Compound	Symmetry	Theory	Formation energy [eV/atom]
Mg2CO4	Fd-3m	DFT-r2SCAN	-1.9
Cu2Cr2B2O11	C2/m	DFT-PBE	-1.6